First-principles data

With binary-encounter-Bethe (BEB) theory on Hartree-Fock orbitals with an ωB97M-V threshold, we obtain for gaseous SiCl3I (name: trichloroiodosilane) (remark: not checked against measurements) a total electron-impact ionization cross section at 100 eV of 15.4 Å², a total electron-impact ionization cross section at 200 eV of 11.7 Å², a total electron-impact ionization cross section at 500 eV of 6.58 Å² and a total electron-impact ionization cross section at 1000 eV of 3.92 Å².

Calculations on gaseous Si(CF3)F (name: fluoro(trifluoromethyl)silicon) with binary-encounter-Bethe (BEB) theory on Hartree-Fock orbitals with an ωB97M-V threshold (remark: not checked against measurements) yield a total electron-impact ionization cross section at 100 eV of 7.75 Å², a total electron-impact ionization cross section at 200 eV of 6.99 Å², a total electron-impact ionization cross section at 500 eV of 4.57 Å² and a total electron-impact ionization cross section at 1000 eV of 2.90 Å².

Calculations on gaseous C2H5Br (name: bromoethane) with binary-encounter-Bethe (BEB) theory on Hartree-Fock orbitals with an ωB97M-V threshold (remark: not checked against measurements) yield a total electron-impact ionization cross section at 100 eV of 9.29 Å², a total electron-impact ionization cross section at 200 eV of 7.14 Å², a total electron-impact ionization cross section at 500 eV of 4.08 Å² and a total electron-impact ionization cross section at 1000 eV of 2.45 Å².

Calculations on gaseous Ni(O)H (name: hydridooxonickel) with binary-encounter-Bethe (BEB) theory on Hartree-Fock orbitals with an ωB97M-V threshold (remark: not checked against measurements; Hartree-Fock's electronic state may differ from DFT's; a ground state's spin is unsure) yield a total electron-impact ionization cross section at 100 eV of 4.60 Å², a total electron-impact ionization cross section at 200 eV of 4.10 Å², a total electron-impact ionization cross section at 500 eV of 2.76 Å² and a total electron-impact ionization cross section at 1000 eV of 1.79 Å².

Calculations on gaseous TaCl5(CO) (name: carbonylpentachlorotantalum) with binary-encounter-Bethe (BEB) theory on Hartree-Fock orbitals with an ωB97M-V threshold (remark: not checked against measurements; its ionization threshold is unsure; Hartree-Fock's electronic state may differ from DFT's) yield a total electron-impact ionization cross section at 100 eV of 19.9 Å², a total electron-impact ionization cross section at 200 eV of 15.9 Å², a total electron-impact ionization cross section at 500 eV of 9.31 Å² and a total electron-impact ionization cross section at 1000 eV of 5.65 Å².

Calculations on gaseous SnCl3(OSiMe3) (name: trichloro(trimethylsiloxo)tin) with binary-encounter-Bethe (BEB) theory on Hartree-Fock orbitals with an ωB97M-V threshold (remark: not checked against measurements) yield a total electron-impact ionization cross section at 100 eV of 23.4 Å², a total electron-impact ionization cross section at 200 eV of 18.4 Å², a total electron-impact ionization cross section at 500 eV of 10.7 Å² and a total electron-impact ionization cross section at 1000 eV of 6.45 Å².

Calculations on gaseous HfH4 (name: hafnium tetrahydride) with binary-encounter-Bethe (BEB) theory on Hartree-Fock orbitals with an ωB97M-V threshold (remark: not checked against measurements; Hartree-Fock's electronic state may differ from DFT's) yield a total electron-impact ionization cross section at 100 eV of 6.37 Å², a total electron-impact ionization cross section at 200 eV of 4.77 Å², a total electron-impact ionization cross section at 500 eV of 2.69 Å² and a total electron-impact ionization cross section at 1000 eV of 1.61 Å².

Calculations on gaseous SnF4(thf) (name: tetrafluoro(tetrahydrofuran)tin) with binary-encounter-Bethe (BEB) theory on Hartree-Fock orbitals with an ωB97M-V threshold (remark: not checked against measurements) yield a total electron-impact ionization cross section at 100 eV of 16.3 Å², a total electron-impact ionization cross section at 200 eV of 14.2 Å², a total electron-impact ionization cross section at 500 eV of 9.02 Å² and a total electron-impact ionization cross section at 1000 eV of 5.64 Å².

With binary-encounter-Bethe (BEB) theory on Hartree-Fock orbitals with an ωB97M-V threshold, we obtain for gaseous SnF4(NMe3) (name: tetrafluoro(trimethylamine)tin) (remark: not checked against measurements) a total electron-impact ionization cross section at 100 eV of 15.4 Å², a total electron-impact ionization cross section at 200 eV of 13.4 Å², a total electron-impact ionization cross section at 500 eV of 8.47 Å² and a total electron-impact ionization cross section at 1000 eV of 5.30 Å².

Calculations on gaseous ZrH3(SH) (name: trihydrido(sulfanyl)zirconium) with binary-encounter-Bethe (BEB) theory on Hartree-Fock orbitals with an ωB97M-V threshold (remark: not checked against measurements; Hartree-Fock's electronic state may differ from DFT's) yield a total electron-impact ionization cross section at 100 eV of 9.11 Å², a total electron-impact ionization cross section at 200 eV of 6.89 Å², a total electron-impact ionization cross section at 500 eV of 3.91 Å² and a total electron-impact ionization cross section at 1000 eV of 2.34 Å².

Calculations on gaseous MoF2Cl4 (name: tetrachlorodifluoromolybdenum) with binary-encounter-Bethe (BEB) theory on Hartree-Fock orbitals with an ωB97M-V threshold (remark: not checked against measurements; Hartree-Fock's electronic state may differ from DFT's) yield a total electron-impact ionization cross section at 100 eV of 16.3 Å², a total electron-impact ionization cross section at 200 eV of 13.4 Å², a total electron-impact ionization cross section at 500 eV of 8.09 Å² and a total electron-impact ionization cross section at 1000 eV of 4.97 Å².

Calculations on gaseous Si(CH2tBu)F3 (name: trifluoro(neopentyl)silane) with binary-encounter-Bethe (BEB) theory on Hartree-Fock orbitals with an ωB97M-V threshold (remark: not checked against measurements) yield a total electron-impact ionization cross section at 100 eV of 16.9 Å², a total electron-impact ionization cross section at 200 eV of 14.2 Å², a total electron-impact ionization cross section at 500 eV of 8.71 Å² and a total electron-impact ionization cross section at 1000 eV of 5.38 Å².

With binary-encounter-Bethe (BEB) theory on Hartree-Fock orbitals with an ωB97M-V threshold, we obtain for gaseous PCl2(OEt) (name: dichloro(ethoxy)phosphine) (remark: not checked against measurements) a total electron-impact ionization cross section at 100 eV of 14.9 Å², a total electron-impact ionization cross section at 200 eV of 11.9 Å², a total electron-impact ionization cross section at 500 eV of 6.94 Å² and a total electron-impact ionization cross section at 1000 eV of 4.20 Å².

With binary-encounter-Bethe (BEB) theory on Hartree-Fock orbitals with an ωB97M-V threshold, we obtain for gaseous RuOCl3 (name: trichlorooxoruthenium) (remark: not checked against measurements; Hartree-Fock's electronic state may differ from DFT's) a total electron-impact ionization cross section at 100 eV of 13.4 Å², a total electron-impact ionization cross section at 200 eV of 10.9 Å², a total electron-impact ionization cross section at 500 eV of 6.55 Å² and a total electron-impact ionization cross section at 1000 eV of 4.00 Å².

Calculations on gaseous MoSF4 (name: tetrafluorosulfidomolybdenum) with binary-encounter-Bethe (BEB) theory on Hartree-Fock orbitals with an ωB97M-V threshold (remark: not checked against measurements; Hartree-Fock's electronic state may differ from DFT's) yield a total electron-impact ionization cross section at 100 eV of 9.87 Å², a total electron-impact ionization cross section at 200 eV of 8.83 Å², a total electron-impact ionization cross section at 500 eV of 5.73 Å² and a total electron-impact ionization cross section at 1000 eV of 3.62 Å².

With binary-encounter-Bethe (BEB) theory on Hartree-Fock orbitals with an ωB97M-V threshold, we obtain for gaseous ZnEt(OSiH3) (name: ethyl(siloxo)zinc) (remark: not checked against measurements) a total electron-impact ionization cross section at 100 eV of 13.0 Å², a total electron-impact ionization cross section at 200 eV of 10.7 Å², a total electron-impact ionization cross section at 500 eV of 6.63 Å² and a total electron-impact ionization cross section at 1000 eV of 4.14 Å².